crystal & space group & system & functional & remark & substitution energy [eV] \\
\hline
Ta$_{2}$F & Fmmm & C$_{\mathrm{F}}$ defect, 1 in 12 & DFT (PBEsol) & - & 5.15 \\
Bi$_{2}$FeAlO$_{6}$ & R3 & Ti$_{\mathrm{Bi}}$ defect (site 1 of 2), 1 in 8 & DFT (PBEsol) & - & -3.43 \\
VTaNbC$_{3}$ & P3m1 & Ti$_{\mathrm{Nb}}$ defect, 1 in 4 & DFT (PBEsol) & doubtful: the cells may differ in a second way, such as a distortion that only some of them made, so their differences needn't come from the stated change & -0.85 \\
rutile tin dioxide & - & N$_{\mathrm{O}}$ defect, 1 in 32 & MACE-MPA-0+D3(BJ) (machine-learned potential) & - & 4.35 \\
lanthanum tritelluride (LaTe$_{3}$) & - & Br$_{\mathrm{Te}}$ defect (4-fold site) in a sheet, 1 in 24 & DFT (PBEsol) & - & -1.89 \\
AuCu3-type lanthanum tristannide & - & Sb$_{\mathrm{Sn}}$ defect, 1 in 24 & PET-OMat-S (machine-learned potential) & - & -0.06 \\
Zr$_{3}$S$_{2}$Se$_{4}$ & R3 & Br$_{\mathrm{S}}$ defect (site 2 of 2), 1 in 8 & PET-MAD-S 1.6+D3(BJ) (machine-learned potential) & - & -0.37 \\
Zr$_{2}$TaNb$_{5}$N$_{5}$ & Pmm2 & Sn$_{\mathrm{Nb}}$ defect (site 4 of 5), 1 in 10 & r2SCAN+SOC & doubtful: it includes the strain energy of another functional's geometry & 3.99 \\
NaLi$_{6}$Sc & R$\bar{3}$m & Zn$_{\mathrm{Li}}$ defect (next to 4 Li, 1 Na and 3 Sc), 1 in 24 & DFT (LDA) & - & -0.82 \\
WSiC$_{2}$ & P3m1 & B$_{\mathrm{Si}}$ defect (site 2 of 2), 1 in 8 & DFT (PBE) & - & 1.80 \\
BiSbSeTe$_{2}$ & R3m & S$_{\mathrm{Se}}$ defect, 1 in 7 & PET-OMAD-S (machine-learned potential) & doubtful: it includes the strain energy of another functional's geometry & 0.06 \\
marcasite chromium diantimonide & - & Se$_{\mathrm{Sb}}$ defect, 1 in 16 & DFT (PBE) & not the ground state & -0.75 \\